{"compound": "O4 Si1 Sn2", "space_group": "P4̄m2", "method": "r²SCAN+rVV10", "volumetric mass density [g/cm³]": 4.35, "E_hull (compound itself excluded from the hull) [meV/atom]": 83, "cohesive energy (E_coh) [eV per atom]": 5.37}
{"compound": "P4 Pt1 Si2", "space_group": "P2/m", "method": "r²SCAN+rVV10", "magnetic moment [Bohr magnetons per atom]": 0.0}
{"compound": "Be1 N2 W1", "space_group": "P6₃mc", "method": "r²SCAN", "mean atomic volume [Å³ per atom]": 9}
{"compound": "Bi4 Ga1 Y1 Zn3", "space_group": "P1", "method": "r²SCAN+rVV10", "mean atomic volume [Å³ per atom]": 26}
{"compound": "Mg3BiAs2P", "space_group": "P3m1", "method": "r²SCAN+rVV10", "volumetric mass density [g/cm³]": 4.91, "E_hull (compound itself excluded from the hull) [meV/atom]": 42, "cohesive energy (E_coh) [eV per atom]": 3.07, "N(EF) [per eV per atom]": 0.11}
{"compound": "B3AsO6", "space_group": "R3", "method": "r²SCAN+rVV10", "G [GPa]": 32, "tensile modulus [GPa]": 73}
{"compound": "(0001) Hf2 Ti5 surface", "space_group": "R3̄m", "method": "GGA-PBEsol", "E_surf [J/m^2]": 2.0}
{"compound": "HgSnAs2", "space_group": "R-3m", "method": "the relaxation of a second structure type (r²SCAN+rVV10)", "DFT band gap change on transformation to the chalcopyrite structure [eV]": 0.00, "volume change on transformation to the chalcopyrite structure [%]": 24.2}